zinc-blende AlAs (space group F-43m), C on As's site next to a vacancy of As, in its lowest form at each charge / HSE06 hybrid DFT (remark: it may have changed its form; not checked against measurements) / E_f(ε) − E_f(0) for charge state q = 0, biaxial strain ε = -2% in the (001) plane, most favorable orientation: -536 meV / ΔE_form (-1% strain, uniaxial stress ∥ [110], q = 0, most stable orientation): -156 meV